According to r2SCAN+rVV10, the reaction Ge-H* + MoO2Cl2 → Ge-Cl* + MoHO2Cl on Si0.5Ge0.5(100)-(2×1), with one H on each dimer atom (1.22 nm² cell) (remark: this method missed its lab check on barriers; one random arrangement of the alloy) has an activation energy Ea referenced to the adsorbed state of 0.92 eV and a ΔETS (vs. separated reactants) of 0.45 eV.
At the rev-vdW-DF2//r2SCAN+rVV10 level, the reaction O-H* + Hf(NMe2)4 → O-Hf(NMe2)3* + HNMe2 (Hf(NMe2)4 = tetrakis(dimethylamido)hafnium) at a full inhibitor layer of bis(dimethylamino)dimethylsilane (bound by SiMe2(NMe2)2 + H* → SiC4H12N* + C2H7N; 2.0 per nm²), less one molecule per cell, on amorphous MoO3 with 4.1 × 10¹⁴ OH/cm² (model of Mo native oxide) (cell footprint 1.46 nm²) (remark: not checked against measurements; its electronic state is in doubt; one patch of a glass that a learned potential made) shows an E(adsorbed products) − E(separated reactants) of -2.70 eV and an energy of the separated products relative to the separated reactants of -1.72 eV.
According to transition-state theory on optB88-vdW//r2SCAN+rVV10, diethylzinc adsorbed on a full inhibitor layer of butanethiol (bound by BuSH + OH* → C4H9S* + H2O; 3.3 per nm²) on OH-terminated amorphous HfO2 (6.7 OH nm⁻²) (1.19 nm² periodic slab, gas held at 10 Pa) (remark: not checked against measurements; one patch of a glass that a learned potential made; with estimated vibrations) has a lg θeq for molecular adsorption at 250 °C, with no reactions considered of -7.4.
According to rev-vdW-DF2//r2SCAN+rVV10, the reaction RuO4 → RuO4* (between the inhibitors) at a full inhibitor layer of octylphosphonic acid (bound by OctPO3H2 → PC8H18O3* + ½ H2; 5.4 per nm²), less one molecule per cell, on clean (111) facet of Cu (cell footprint 1.48 nm²) (remark: not checked against measurements; the inhibitors move aside, over an unknown barrier; the reference layer relaxed to a lower form) has an E(adsorbed products) − E(separated reactants) of -1.59 eV.
At the transition-state theory on r2SCAN+rVV10 level, the reaction C8H17S* + H2O → OctSH + OH* at a full inhibitor layer of 1-octanethiol (bound by OctSH → C8H17S* + ½ H2; 6.1 per nm²) on clean (110) facet of W (1.48 nm² periodic slab, gas held at 10 Pa) (remark: this method missed its lab check on layers' densities and losses) shows an Arrhenius activation energy of the gaseous product's desorption step, 250 °C of 1.22 eV, a log10 of the frequency factor for desorption of the gaseous product in s⁻¹ at 250 °C of 20.7 and a log10 of the first-order rate constant for desorption of the gaseous product in s⁻¹ at 250 °C of 8.9.
At the r2SCAN+rVV10 level, MoO2Cl2 adsorbed on a full inhibitor layer of aniline (bound by aniline → C6H6N* + ½ H2; 3.9 per nm²), less one molecule per cell, on O-precovered Mo(110) (θ = 0.5 ML, threefold hollows, 2×1 structure) (cell footprint 1.82 nm²) shows a d_min(O_molecule–Mo_surface) of 2.09 Å, a d_min(Mo_molecule–O_surface) of 2.09 Å, a height of the precursor Mo atom above the topmost heavy atom of the undisturbed layer of -2.3 Å and a net Bader charge on the adsorbed molecule of -0.73 e.
According to r2SCAN+rVV10, the reaction Ru(tmm)(CO)3 → Ru(tmm)(CO)2* + CO* (with further changes of bonds; Ru(tmm)(CO)3 = tricarbonyl(trimethylenemethane)ruthenium) on bare CoSi2(111), ending in a Si-Co-Si trilayer (1.10 nm² cell) (remark: not checked against measurements; other bonds change too) has an E(adsorbed products) − E(separated reactants) of -3.14 eV.
According to transition-state theory on optB88-vdW//r2SCAN+rVV10, the reaction MoO2Cl2 → MoO2Cl* + Cl* on bare WC(0001), W termination (0.88 nm² periodic slab, gas held at 10 Pa) (remark: r2SCAN+rVV10 missed its lab check on sticking probabilities; a lower, reacted state exists; an upper limit; no saddle was found) has a log10 of the probability of reaction per gas-surface collision at 250 °C of 0.0.
At the r2SCAN+rVV10 level, H2 adsorbed on Si(100)-(2×1), with one H on each dimer atom, carrying the product of MoOF4 → MoOF4* (with new covalent bonds, with further changes of bonds) (cell footprint 1.18 nm²) (remark: the precursor's own reaction is doubtful) shows a d_min(H_molecule–Mo_surface) of 2.31 Å.
According to transition-state theory on optB88-vdW//r2SCAN+rVV10, the reaction Si-H* + Ru(PhEt)(Et-chd) → Si-Ru(PhEt)(Et-chd·H)* (Ru(PhEt)(Et-chd) = (1-ethyl-1,4-cyclohexadiene)(ethylbenzene)ruthenium) on (101) surface of α-cristobalite SiO2 with 4.9 Si–H bonds per nm² (1.63 nm² periodic slab, gas held at 10 Pa) (remark: r2SCAN+rVV10 missed its lab check on sticking probabilities; a lower path may exist; the product can fall back, so it assumes a further step that takes 1 s; with estimated vibrations) has a log10 of the net turnover frequency in s⁻¹ at 150 °C, neglecting competing reactions of -9.5, a log10 of the net turnover frequency in s⁻¹ at 250 °C, neglecting competing reactions of -8.1, a log10 of the net turnover frequency in s⁻¹ at 350 °C, neglecting competing reactions of -8.8 and a log10 of the net turnover frequency in s⁻¹ at 450 °C, neglecting competing reactions of -9.4.
At the transition-state theory on rev-vdW-DF2//r2SCAN+rVV10 level, the reaction [C5H7O2]* + Ru(EtCp)2 → EtCp* + [C5H7O2]Ru(EtCp)* (Ru(EtCp)2 = bis(ethylcyclopentadienyl)ruthenium) at a full inhibitor layer of acetylacetone (enol) (bound by Hacac + OH* → C5H7O2* + H2O; 2.5 per nm²), less one molecule per cell, on disordered RuO2 layer on Ru(0001), with 3.8 OH per nm² (a model of ruthenium's native oxide) (1.57 nm² cell, gas at 10 Pa) (remark: not checked against measurements; from a constrained structure, not a true saddle; its electronic state is in doubt; one patch of a glass that a learned potential made; the final products' energy is unknown; with estimated vibrations) shows a log10 of the net turnover frequency in s⁻¹ at 150 °C, neglecting competing reactions of -32.7, a log10 of the net turnover frequency in s⁻¹ at 250 °C, neglecting competing reactions of -26.6 and a log10 of the net turnover frequency in s⁻¹ at 350 °C, neglecting competing reactions of -22.5.
At the transition-state theory on HSE06-D3(BJ)//r2SCAN+rVV10 level, the reaction HfCl4 → HfCl3* + Cl* at a full inhibitor layer of aniline (bound by aniline → aniline*; 0.9 per nm²) on amorphous Al2O3 with 7.2 × 10¹⁴ F atoms/cm² (1.11 nm² periodic slab, gas held at 10 Pa) (remark: not checked against measurements; in the adsorbed product the ligand only bridges to the surface; one patch of a glass that a learned potential made; the product can fall back, so it assumes a further step that takes 1 s; the slab has a lower form; with estimated vibrations) shows a log10 of the net turnover frequency in s⁻¹ at 150 °C, neglecting competing reactions of -0.7, a log10 of the net turnover frequency in s⁻¹ at 250 °C, neglecting competing reactions of -1.2 and a log10 of the net turnover frequency in s⁻¹ at 350 °C, neglecting competing reactions of -3.1.
At the transition-state theory on optB88-vdW//r2SCAN+rVV10 level, the reaction MoCl5 → MoCl4* + Cl* at a full inhibitor layer of pyridine (bound by pyridine → C5H4N* + ½ H2; 5.2 per nm²), less one molecule per cell, on clean distorted cubic-phase TaN(100) (1.54 nm² periodic slab, gas held at 10 Pa) (remark: not checked against measurements; each molecule is taken to wait as the bound ion; from a constrained structure, not a true saddle; its electronic state is in doubt; the adsorbed precursor is ionized, so this holds only at about one per cell; the ideal slab's distortion is peculiar to this cell; the product can fall back, so it assumes a further step that takes 1 s; the top may be a constrained point on the way into the layer; with estimated vibrations) shows a log10 of the net turnover frequency in s⁻¹ at 250 °C, neglecting competing reactions of 0.3, a log10 of the net turnover frequency in s⁻¹ at 400 °C, neglecting competing reactions of -0.4 and a log10 of the net turnover frequency in s⁻¹ at 550 °C, neglecting competing reactions of -1.1.
According to transition-state theory on optB88-vdW//r2SCAN+rVV10, MoCl5 adsorbed on a full inhibitor layer of butanethiol (bound by BuSH → C4H9S* + ½ H2; 6.5 per nm²) on clean NiAl(110) surface (0.92 nm² periodic slab, gas held at 10 Pa) (remark: not checked against measurements; the adsorbed precursor is ionized, so this holds only at about one per cell; with estimated vibrations) has a lg θeq for molecular adsorption at 400 °C, with no reactions considered of -4.4.
At the transition-state theory on r2SCAN+rVV10 level, the reaction C6H9* + H2O → hexyne + OH* at a full inhibitor layer of 3-hexyne (bound by hexyne → C6H9* + H*; 2.6 per nm²) on clean C54-TiSi2(001) surface (1.57 nm² periodic slab, gas held at 10 Pa) (remark: this method missed its lab check on layers' densities and losses; the slab has a lower form; with estimated vibrations) shows a log10 of the net turnover frequency in s⁻¹ at 150 °C, neglecting competing reactions of -7.2, a log10 of the net turnover frequency in s⁻¹ at 250 °C, neglecting competing reactions of -2.3, a log10 of the net turnover frequency in s⁻¹ at 350 °C, neglecting competing reactions of -0.2 and a log10 of the net turnover frequency in s⁻¹ at 450 °C, neglecting competing reactions of 0.8.
At the transition-state theory on r2SCAN+rVV10 (no better than guessing on published processes) level, the initial uptake of MoCl5 with no inhibitor on bare Mo(110) versus α-cristobalite SiO2(101) with 4.9 single silanols per nm² (precursor pressure of 10 Pa) (remark: this method missed its lab check on sticking probabilities; first steps on ideal surfaces, not a film's selectivity; this approach missed its lab check on selectivity; uptake on Mo(110) may be too high; uptake on hydroxylated cristobalite may be too low) shows a log10 relative uptake rate of Mo(110) with respect to the hydroxylated cristobalite surface at 250 °C of 1.9, a log10 relative uptake rate of Mo(110) with respect to the hydroxylated cristobalite surface at 400 °C of 2.8 and a log10 relative uptake rate of Mo(110) with respect to the hydroxylated cristobalite surface at 550 °C of 3.3.